Simulation summary

Compound; Space group; System; Theory; Remark; Result
β-Si3N4; #176; vanadium-on-Si substitution, total magnetic moment 0 μB for q = +1 and 1 μB for q = 0; DD-r2SCAN; such values missed their lab check; "vertical photoluminescence energy for electron capture at charge +1 4.75 eV; Franck-Condon photoionization energy for electron release from charge 0 6.26 eV; vertical PL energy, valence band hole captured by the defect at q = 0 0.70 eV; E_opt (vertical), hole photoionization to the valence band from charge +1 2.20 eV"
electron-impact fragmentation of BCl2Br gas into the cation BCl2⁺ and the atomic anion Br⁻; -; -; ωB97M-V//ωB97X-D3(BJ); not checked against measurements; thermochemical threshold E_th(0 K) 8.26 eV
alpha-quartz SiO2; -; Be_Si defect, charge -1, spin 1/2, about C1 symmetry, nucleus: Be with 4 O at 1.55 to 1.65 Å, part of the defect, 1.65 Å from the atom with the most spin; DD-PBE0 on HSE06 geometries; -; "⁹Be isotropic hyperfine interaction constant a 4.81 MHz; axial component b of the beryllium-9 hyperfine tensor (A∥ = A_iso + 2b) 1.01 MHz; ⁹Be nuclear quadrupolar coupling constant C_Q 0.92 MHz; Voronoi atomic spin population ρ -0.014 electrons"
a 3-layer stack of WSi2N4 in AbBcBbA BaAcAaB AbBcBbA stacking; -; sites lettered from the bottom, anions in capitals; r2SCAN+rVV10; -; in-plane lattice parameter a constrained to the monolayer value 2.895 Å
bare Mo(110) surface; -; "O atom (in C5MoO5; bonded to C, and to Mo of the surface) of the adsorbed product of the step Mo(CO)6 → Mo(CO)5* + CO*, coverage = 0.89/nm2"; r2SCAN+rVV10; the product may have lower forms; "interatomic distance between bonded O and C atoms 1.28 Å; bond length between adsorbate O and surface Mo 2.09 Å; z coordinate relative to the highest non-hydrogen atom of the slab without adsorbate 2.2 Å"
the reaction Nb(CH3O)5(g) + 8 SiH2I2(g) → NbSi2(s) + 5 SiI3OCH3(g) + SiH3I(g) + 13/2 H2(g); -; -; optB88-vdW//rev-vdW-DF2; this method missed its lab check, putting depositions too far uphill; "ΔE_elec of reaction -2.83 eV; Gibbs free energy change at 200 °C for gaseous reactants and products each at 1 bar -4.28 eV; Gibbs free energy change at 300 °C for gaseous reactants and products each at 1 bar -4.56 eV; Gibbs free energy change at 400 °C for gaseous reactants and products each at 1 bar -4.84 eV"
the first intermediate in the aqueous cleavage of the Hf-O bond of Hf(OH)3-OTi(OH)3 (a cluster model of doped or mixed HfO2) by F⁻; -; "3 further explicit waters, etchant at 1 mol/L, a path on which the metal first binds the new group; at this point: with the bond whole and a new group other than water on the metal"; B3LYP-D4/C-PCM; -; "length of the Hf–O bond to the leaving group 2.089 Å; Hf-F bond length (entering group) 2.024 Å; angle θ between the newly formed bond and the bond to the leaving group (LG) 174 degrees"
Ru(0001) with one fcc-bound H atom per top-layer Ru atom; -; "O atom (in C2H2F3O2; bonded to H and C) of reacted CF3COOH (turned into C2H2F3O2 (with H from the slab, on Ru)), coverage = 0.99/nm2"; PBEsol ΔSCF on r2SCAN+rVV10 geometries; "its lab check passed, but had no case like this; other products may be lower"; oxygen 1s electron binding energy below the Fermi level after calibration against a single experimental peak 533.05 eV
gas-phase reaction InBr3(OMe2) → InBr3 + Me2O; -; -; a collision-limit estimate on r2SCAN-D4//PBE0-D3(BJ); not checked against measurements; "log10 k_∞ (s⁻¹), upper bound, 200 °C 8.0; log10 k_∞ (s⁻¹), upper bound, 300 °C 9.7; log10 k_∞ (s⁻¹), upper bound, 400 °C 10.9"
gaseous Sn(OH)2⁻; -; doublet, anion of: dihydroxotin; ωB97X-D3(BJ); -; "centre-to-ligand Sn–O distance 2.077 Å; angle between two Sn–O bonds 93 degrees"
gas-phase electron–HfF(OH)3 collision process yielding the Hf(OH)3⁺ fragment ion, a neutral F atom and 2 free electrons; -; -; ωB97M-V//ωB97X-D3(BJ); not checked against measurements; thermochemical threshold E_th(0 K) 13.32 eV
InNi2Sc; #225; r²SCAN geometry; LAK + Boltzmann transport with a constant mean free path; the same calculation in r2SCAN missed its lab check; "n_H(295 K) from the magnitude of the mean Hall coefficient 5.53 ×10²² cm⁻³; ratio of Hall mobility to mean free path (in nm) at 295 K 1.22 cm2/V·s"